Computed values

RS-DDH run on CaBiAsO₆ [P312] finished: theoretical bandgap energy = 4.0 eV
HSE06 run on CsRbHOBr [Cm] (remark: doubtful: the cells may differ in a second way, such as a distortion that only some of them made, so their differences needn't come from the stated change) finished: theoretical bandgap energy = 4.7 eV
DD-r²SCANH run on Te2SeSO8 [Cm], +2% biaxial strain in the (010) plane finished: theoretical bandgap energy = 5.2 eV
PBEsol+DMFT run on CoNiAl₅ [Cm] finished: theoretical bandgap energy = 0.0 eV